Computed values

monoclinic ZrO2(010) between TiN(001) electrodes, mean line of the regular Zr atoms 3 to 5.5 Å from the metal in the monoclinic ZrO2(010) in a stack
functional: PBEsol on r²SCAN geometries
remark: one small model of the interface; the stack has a lower, rebuilt form
standard deviation over atoms of the initial-state Zr 3d shift: 0.23 eV

TiN(111)/o-Hf₀.₅Zr₀.₅O₂/TiN(111) capacitor with 5.6 excess O atoms/nm², mean line of the regular Zr atoms 3 to 5.5 Å from the metal in the orthorhombic Hf0.5Zr0.5O2 in a stack
functional: PBEsol on r²SCAN geometries
remark: one small model of the interface; the oxide has a head-to-head domain wall
standard deviation over atoms of the initial-state Zr 3d shift: 0.15 eV